First-principles data

We ran DFT (r2SCAN) on ScYAlN3 in Cc and found that its V/N is 13.7 Å^3/atom. When a Bi atom occupying a Ge lattice site in monoclinic GeSi2O6 in C2 (1 of 4 replaced) is calculated with DFT (r2SCAN), the calculated largest Eg near the Fermi energy is 3.421 eV and the calculated energy separation between the highest filled and lowest empty states is 0.814 eV. When neutral antisite Si on the W sublattice in orthorhombic tungsten molybdenum silicide (W2MoSi6) in Fmmm (27-atom supercell, elemental reference states) is calculated with PET-OMAD-S (machine-learned potential), the energy of formation is 4.07 eV. When a sheet of NiTiO2Br2 in Pmm2 (2 layers) is calculated with rev-vdW-DF2 (remark: doubtful), the electron work function is 6.19 eV. We ran DFT (PBE) on Cu substituting for Ir in SrIr2 in Fd-3m (1 in 16) and found that its substitution energy is -0.09 eV. We ran DFT-LDA on Sn in Fm-3m and found that its electronic density of states near the Fermi level (within about 0.2 eV) is 0.511 states/eV per atom and its average electron speed at the Fermi level is 15.55 10⁵ m/s. We ran DFT (PBE) on a Se atom occupying an As lattice site (site 2 of 3) in monoclinic ordered GaP0.4As0.6 in Cm (1 of 9 replaced) (remark: doubtful) and found that its substitution energy is 0.26 eV. We ran DFT (r2SCAN) on the (010) facet of orthorhombic hafnium vanadium oxide (HfVO4) in Cmmm (t_film = 13.2 Å) and found that its electron work function is 5.34 eV. When rhombohedral GeBi2SeTe3 in R3m is calculated with rev-vdW-DF2, the unit-cell parameter a is 4.290 Å, the cell parameter along the c axis is 39.86 Å, the theoretical density is 7.468 g/cc, the mean distance to the closest neighbouring atom is 2.982 Å and the average interlayer spacing is 13.29 Å. We ran DFT (PBEsol) on a Zn atom occupying a Ga lattice site in orthorhombic GaInAsSb in Pmm2 (biaxial ε∥ = -2.4% on (100) ≡ {100}_tet, 12.5% Zn) and found that its calculated energy separation between the highest filled and lowest empty states is 0.000 eV. We ran DFT (r2SCAN) on tetragonal scandium manganese aluminum carbide (Sc5MnAl2C2) in I4/mmm (remark: doubtful: the cell and its end members may not have kept one structure) and found that its mixing energy relative to Mn3AlC and Sc3AlC in the Pm-3m structure is 29.52 meV atom⁻¹. We ran DFT-LDA on the (11-20) rhombohedral Y2ClF surface in R3m (t_film = 5.5 Å) (remark: doubtful: it includes the strain energy of another functional's geometry) and found that its surface energy per unit area is 0.91 J m-2. We ran HSE06@PBE on a neutral Se self-interstitial in trigonal Zn3HgS3Se in P3m1 (32-atom simulation cell) and found that its calculated largest Eg near the Fermi energy is 1.922 eV and its calculated energy separation between the highest filled and lowest empty states is 1.922 eV. We ran DFT (PBEsol) on the (0001) facet of hexagonal CrSn2 intermetallic in P6422 (t_film = 7.4 Å) and found that its calculated band-gap energy is 0.00 eV. When a neutral K vacancy in KNi2Se2 in I4/mmm (25-atom cell) is calculated with DFT (r2SCAN), the electronic density of states near the Fermi level (within about 0.4 eV) is 1.078 states/eV per atom. When YInAl10N12 in P-1 is calculated with DFT (PBE), the electron effective mass m* is 0.51 mₑ.